When ordered Cs1.5Rb0.5IrClBr5 (No. 25) (8 GPa) is calculated with r2SCAN, the net magnetic moment μ is 0.11 Bohr magnetons per atom.
When Ti4CrCN4 (No. 107) is calculated with HSE06, the calculated E_g is 0.00 eV.
When Ti3MoSi4 (No. 47) is calculated with r2SCAN, the longest Ti bond length in the first coordination shell is 2.882 Å.
When Ga3Al3Sb2PAs3 (No. 8) (under uniaxial strain of +3% in the [100] direction, other dimensions fixed) is calculated with evGW0@PBEsol, the calculated direct gap E_g,dir is 1.575 eV.